- anti-NiAs-type NbN, starting from the NiAs-type structure: PW91 (remark: doubtful: it includes the strain energy of another functional's geometry) energy of formation -1.05 eV/atom; vs lab value: NbN (phase not stated): formation enthalpy = -236.4 kJ/mol, or -1.225 eV/atom (298.15 K)
- Zn2CdMgO4 (space group P3m1), P3m1-ordered, unlike-pair fraction 10%: DFT (r2SCAN) (remark: doubtful: it includes the strain energy of another functional's geometry) energy of formation -1.81 eV/atom
- Al2B3N5 (space group Fmm2): DFT-PBE (remark: doubtful: it includes the strain energy of another functional's geometry) energy of formation -0.96 eV/atom
- Nb2ZrC (space group P63/mmc): DFT-PBE energy of formation -0.34 eV/atom
- InS (space group C2/m): PBE+D3(BJ) energy of formation -0.62 eV/atom; vs lab value: InS (Pnnm): formation enthalpy = -138.1 kJ/mol (298.15 K)
- In3BiO6 (space group R3): RPBE (remark: doubtful: it includes the strain energy of another functional's geometry) energy of formation -1.34 eV/atom
- Sn4SSe2Te (space group C2/m): PET-OMAD-S (machine-learned potential) energy of formation -0.40 eV/atom
- GaCdPtLi (space group F-43m): TPSS energy of formation -0.47 eV/atom
- Ge2SbInS5 (space group P3m1): DFT (LDA) energy of formation -0.43 eV/atom
- In3Au (space group P6_3/mmc): DFT-PBE (remark: doubtful: it includes the strain energy of another functional's geometry) energy of formation 0.00 eV/atom
- SnNbSr2O6 (space group C2/m): DFT-PBE energy of formation -2.51 eV/atom
- TiCe3O8 (space group P4/mmm): DFT-PBE energy of formation -3.19 eV/atom
- Al2SeS (space group R3m): PBE+D3 energy of formation -0.82 eV/atom
- TaVO4 (space group Cmmm): DFT-PBEsol energy of formation -2.66 eV/atom
- Hg3Cd2Se2Te3 (space group Cm): revPBE energy of formation -0.40 eV/atom
- Pd13Eu3B2 (space group P6/mmm): PBE+U energy of formation -0.48 eV/atom
- Cd4SSe2Te (space group P3m1): PET-MAD-S 1.6 (machine-learned potential) energy of formation -0.71 eV/atom
- CaPbTi2O6 (space group Pmm2): DFT-PBEsol energy of formation -2.83 eV/atom
- NbLa3O7 (space group Cmcm): MACE-MPA-0+D3(BJ) (machine-learned potential) energy of formation -3.51 eV/atom
- VHf4CN4 (space group R3m): DFT (LDA) (remark: doubtful: it includes the strain energy of another functional's geometry) energy of formation -1.76 eV/atom
- TiHfN2 (space group C2/m): DFT (r2SCAN) energy of formation -1.98 eV/atom
- Ca2SbPS6 (space group Fm-3m): DFT-PBE energy of formation -0.56 eV/atom
- Sn2AuRhZr2 (space group R3m): DFT-PBE (remark: doubtful: it includes the strain energy of another functional's geometry) energy of formation -0.68 eV/atom
- InAuLu6 (space group Pm-3): PET-MAD-S 1.6 (machine-learned potential) energy of formation -0.27 eV/atom